Computed values

## tetragonal vanadium trialuminide (space group I4/mmm, no. 139), defect pair of a vanadium vacancy and interstitial O, Strukturbericht D0_22
PBEsol + defect scattering theory results
remark: not checked against measurements; only the initial slope, as a whole at.% may add far less
average residual resistivity per at.% over crystal directions, dilute limit: 105 μΩ cm per at.%

## exchange reaction BBr<sub>3</sub>(g) + BCl<sub>3</sub>(g) → BBr<sub>2</sub>Cl(g) + BBrCl<sub>2</sub>(g)
PW6B95-D3(BJ)//ωB97X-D3(BJ) results
remark: not checked against measurements
relative enthalpy ΔH of the singlet TS in step 2 of 2 at 298 K (separated reactants as zero): 60.1 kJ/mol

## reaction CH<sub>3</sub>CH(CH<sub>3</sub>)OH* → CH<sub>3</sub>C(CH<sub>3</sub>)OH* + H* on Mo(110) with 1.1 toluene per nm² preadsorbed, 1.75 nm² of surface per periodic cell
rev-vdW-DF2 results
remark: this method missed its lab check on clean surfaces' barriers
activation barrier relative to the adsorbed reactant: 0.86 eV

## exchange reaction Zr(CH<sub>3</sub>)<sub>2</sub>Cl<sub>2</sub>(g) + Al(CH<sub>3</sub>)<sub>3</sub>(g) → Zr(CH<sub>3</sub>)<sub>3</sub>Cl(g) + Al(CH<sub>3</sub>)<sub>2</sub>Cl(g)
PBE0-D3(BJ)//ωB97X-D3(BJ) results
remark: not checked against measurements
enthalpy of reaction at 298 K: 36.0 kJ/mol

## gaseous SbCl2(NiPr2), name: dichloro(diisopropylamido)antimony
ωB97X-D3(BJ) results
ZPE: 5.406 eV

## first intermediate in the aqueous cleavage of the W-O bond of WO2(OH)-OWO2OH (a cluster model of WO3) by acetic acid, 3 further explicit waters, etchant at 1 mol/L, a path on which the metal first binds the new group; at this point: with the bond whole and a new group other than water on the metal
ωB97M-V/SMD//B3LYP-D4 results
Wiberg bond index of the W–O bond to the leaving group: 0.80

## silicon, defect pair of interstitial N and S on a lattice site, charge 0, spin 1/2, about Cs symmetry, nucleus: N with 3 Si at 1.71 to 1.77 Å, part of the defect, 5.34 Å from the atom with the most spin
r2SCAN on HSE06 geometries results
remark: the cell is far too small for this state
¹⁴N NQCC: -1.66 MHz
Voronoi spin population of the atom: 0.004 electrons

## surface reaction SiH<sub>2</sub>F<sub>2</sub>_ads → SiH<sub>2</sub>F_ads + F_ads on NiSi(010) terminated by both Ni and Si atoms (axis convention b < a < c)
RPBE//rev-vdW-DF2 results
activation barrier relative to the adsorbed reactant: 0.85 eV
transition-state energy relative to the gas-phase reactant: 0.64 eV

## β-Si<sub>3</sub>N<sub>4</sub> (0001) surface with NH<sub>2</sub> and NH densities of 6.0 and 6.0 nm⁻², respectively, reaction N-H* + SiHCl3 → N-SiHCl2* + HCl (first ligand exchange), cell cross-section 1.50 nm² parallel to the surface
transition-state theory on rev-vdW-DF2//r2SCAN+rVV10 results
remark: r2SCAN+rVV10 missed its lab check on barriers; a lower path may exist
log10 of the rate constant in s⁻¹ from the adsorbed state at 300 °C: 10.0
log10 of the rate constant in s⁻¹ from the adsorbed state at 400 °C: 10.3

## cubic silicon carbide (space group F-43m, no. 216), Fe_Si substitutional defect at a 90° Shockley partial with Si core, Burgers vector 1/6⟨112⟩, line along ⟨110⟩, glide plane (111), core structure: glide set, with the double-period reconstruction, one defect per 12.3 Å of line
r²SCAN results
remark: this method missed its lab check in Si
E<sub>b</sub> to the dislocation (E<sub>b</sub> > 0 attractive), E<sub>F</sub> − E<sub>VBM</sub> = 0.52 eV: 1.96 eV
E<sub>b</sub> to the dislocation (E<sub>b</sub> > 0 attractive), E<sub>F</sub> − E<sub>VBM</sub> = 1.72 eV: 1.13 eV

## SiCl<sub>4</sub> adsorbed on the Si-terminated TaSi<sub>2</sub>(10-12) surface pre-covered by 6.5 I nm⁻², 1.53 nm² of surface per periodic cell
rev-vdW-DF2 results
remark: this method missed its lab check on clean surfaces; the surface itself rearranges; an adsorbed state may be short-lived; the search may have missed a lower arrangement of the layer
surface binding energy of the adsorbate, E<sub>b</sub> (negative if bound): -0.42 eV
change in E<sub>ads</sub> with respect to the pristine surface (positive = less strongly bound): 0.00 eV

## amorphous InGaO_x (In/Ga = 1/5), In atom (bonded to 5 O at 2.06 to 2.18 Å), non-defective cell, melt-quench realization 3
LAK on r2SCAN geometries results
remark: such values missed their lab check, which had only other elements; a learned potential made the glass
quadrupole coupling constant C_Q of ¹¹⁵In: 252 MHz

## wurtzite GaN (space group P63mc), Al on Ga's site next to Mg on Ga's site, charge 0, spin 1/2, about C1 symmetry, nucleus: Ga with 4 N at 1.91 to 1.96 Å, 1.91 Å from the atom with the most spin, the higher in isotropic coupling's size of 2 such
PBEsol on HSE06 geometries results
remark: may not be the lowest state of this charge; not fully relaxed; the cell is far too small for this state; not a gapped ground state in this method
C<sub>Q</sub>(⁶⁹Ga): -10.0 MHz
Voronoi spin population of the atom: 0.000 electrons

## HfZrO4 (space group Pc), N on O's site next to Y on Zr's site, polar orthorhombic phase, Hf and Zr in alternate (001) planes, charge +3, spin 1/2, on the O site with 1 Hf and 2 Zr at a mean 2.11 Å, about C1 symmetry, nucleus: O with 1 N at 1.33 Å, 2 Hf at 2.24 to 2.25 Å and 1 Zr at 2.69 Å, 1.33 Å from the atom with the most spin
DD-PBE0 on HSE06 geometries results
¹⁷O hyperfine coupling (A<sub>xx</sub> + A<sub>yy</sub> + A<sub>zz</sub>)/3: -20.8 MHz
anisotropic ¹⁷O hyperfine coupling constant b (A∥ = a + 2b): -39.1 MHz
¹⁷O nuclear quadrupole coupling e²Qq/h: -11.5 MHz
Voronoi spin population of the atom: 0.213 electrons

## Mn in place of Ti at the coincidence-lattice heterointerface of C54 TiSi<sub>2</sub>(001) and body-centred cubic Ta(110), one solute per 1.18 nm² of interface, 6:15 commensurate surface cells, twist angle 10.7°, in-plane strains of 1.6% and 0.2% in Ta, axes chosen so that a < b < c
r²SCAN results
remark: not checked against measurements; an idealized interface, with no sites tried inside the Ta; the conductor would break within itself first
surface segregation energy of the solute from a substitutional site in bulk TiSi<sub>2</sub> to the Ta fracture surface, negative when segregation is favorable: 0.15 eV

## antiferrodistortive strontium titanate, Mo on the Ti site, +1 charge state, S = 1/2, symmetry close to C1
PBEsol on HSE06 geometries results
remark: some of the distortion may be the host's own
summed spin population Σρ(Mo): 0.47 electrons
summed spin population Σρ(O): 0.19 electrons
summed spin population Σρ(Sr): 0.02 electrons
summed spin population Σρ(Ti): 0.33 electrons